* α-aluminium oxide (R-3c), hydrogen at an interstitial site next to silicon at the aluminum position (H_i–Si_Al), total magnetic moment 0 μB for q = +2 and 1 μB for q = +1: r2SCAN (remark: it has rearranged away from the named sites; one charge is never the lowest (negative U); the pair isn't bound at some charges; one vibration describes it poorly; such values missed their lab check) Huang Rhys factor (charge +2, from the geometry of charge +1) 26, effective phonon energy (charge +2, along the +2/+1 configuration coordinate) 165 meV, effective phonon energy (charge +1, along the +2/+1 configuration coordinate) 74 meV
* monoclinic zirconium oxide (P21/c), oxygen interstitial (O_i), total magnetic moment 0 μB for q = 0 and 1 μB for q = -1: HISS (remark: a lower electronic state was found; one charge is never the lowest (negative U); one vibration describes it poorly; from an extrapolated curve; such values missed their lab check) Huang Rhys factor (charge -1, from the geometry of charge 0) 140
* ordered Hf0.5Zr0.5O2 (Pc), zirconium–oxygen divacancy (V_Zr–V_O), at an O site coordinated by 2 Hf and 1 Zr (mean distance 2.11 Å), magnetic moment 0 μB in charge state +2 and 1 μB in charge state +1, metastable configuration in charge state +2: HISS (remark: a lower electronic state was found; one vibration describes it poorly; such values missed their lab check) Huang Rhys factor (charge +2, from the geometry of charge +1) 67, effective phonon energy (charge +2, along the +2/+1 configuration coordinate) 20 meV, Huang Rhys factor (charge +1, from the geometry of charge +2) 54, effective phonon energy (charge +1, along the +2/+1 configuration coordinate) 37 meV, emission width at 0 K (electron capture at charge +2) 0.40 eV
* AlN (aluminium nitride), hydrogen at an interstitial site next to zinc at the aluminum position (H_i–Zn_Al), total magnetic moment 0 μB for q = 0 and 1 μB for q = -1, metastable configuration at q = 0: HSE06 (remark: one charge is never the lowest (negative U); one vibration describes it poorly; such values missed their lab check) Huang Rhys factor (charge 0, from the geometry of charge -1) 100, effective phonon energy (charge 0, along the 0/-1 configuration coordinate) 40 meV, effective phonon energy (charge -1, along the 0/-1 configuration coordinate) 42 meV, emission width at 0 K (hole capture at charge -1) 0.48 eV
* monoclinic gallia, gallium vacancy next to magnesium at the gallium position (V_Ga–Mg_Ga), 4-fold O-coordinated Ga site (mean distance 1.84 Å) and 4-fold O-coordinated Ga site (mean distance 1.84 Å), total magnetic moment 1 μB for q = +1 and 2 μB for q = 0, metastable configuration for q = 0: HISS (remark: the same atoms are lower as another defect; one charge is never the lowest (negative U); the pair isn't bound at some charges; one vibration describes it poorly; such values missed their lab check) Huang Rhys factor (charge +1, from the geometry of charge 0) 27, effective phonon energy (charge +1, along the +1/0 configuration coordinate) 100 meV, effective phonon energy (charge 0, along the +1/0 configuration coordinate) 30 meV
* MgO (magnesia), carbon at the oxygen position (C_O), total magnetic moment 1 μB for q = +3 and 2 μB for q = +2, metastable configuration at q = +3: HSE06 (remark: it has rearranged away from the named sites; one charge is never the lowest (negative U); one vibration describes it poorly; such values missed their lab check) Huang Rhys factor (charge +3, from the geometry of charge +2) 62, effective phonon energy (charge +3, along the +3/+2 configuration coordinate) 24 meV, Huang Rhys factor (charge +2, from the geometry of charge +3) 75, effective phonon energy (charge +2, along the +3/+2 configuration coordinate) 29 meV, emission width at 0 K (electron capture at charge +3) 0.58 eV
* GaAs (gallium(III) arsenide), arsenic vacancy next to carbon at the arsenic position (V_As–C_As), total magnetic moment 1 μB for q = +1 and 0 μB for q = 0: r2SCAN (remark: one charge is never the lowest (negative U); one vibration describes it poorly; one charge would lose its carrier to a band; from an extrapolated curve; such values missed their lab check) Huang Rhys factor (charge +1, from the geometry of charge 0) 69